Computed values

formula  symmetry  system  theory  result
tetragonal Mg-Zr-Rh compound Mg₂ZrRh  No. 99  -  r²SCAN  lattice parameter along the a axis 3.250 Å; c lattice constant 7.373 Å
tetragonal Pt-Zn compound PtZn₃  No. 139  -  r²SCAN  lattice parameter along the a axis 3.745 Å; c lattice constant 7.943 Å
tetragonal Ca-Sc-Ag compound Ca₂ScAg₃  No. 123  -  r²SCAN  lattice parameter along the a axis 3.550 Å; c lattice constant 11.01 Å
K2ZrF6  C2/c  Cl substituting for F (5-fold site), 1 in 24  HSE  lattice parameter along the a axis 6.677 Å; b lattice parameter 11.74 Å; c lattice constant 7.052 Å; mean dopant–nearest-neighbour distance 2.602 Å; change in average atomic volume 3.754 %
trigonal scandium silver telluride (ScAgTe₂)  No. 164  -  r²SCAN  lattice parameter along the a axis 4.213 Å; c lattice constant 6.901 Å; crystal density 6.387 g/cm³; mean nearest-neighbour distance 2.968 Å; average distance d_avg from Te to the 6 nearest atoms 2.982 Å
cubic Nb-V compound NbV₂  No. 227  -  r²SCAN  lattice parameter along the a axis 7.127 Å
triclinic Hf₂TaS₄Se₂  No. 2  -  r²SCAN+D3(BJ)  lattice parameter along the a axis 3.564 Å; b lattice parameter 6.056 Å; c lattice constant 9.465 Å
cubic scandium rhodium germanide (Sc₄Rh₇Ge₆)  No. 229  point defect Bi_Ge, 16.7% Bi doping  r²SCAN  lattice parameter along the a axis 8.229 Å; avg. dopant–NN distance (5 neighbors) 2.722 Å; change in average atomic volume 3.994 %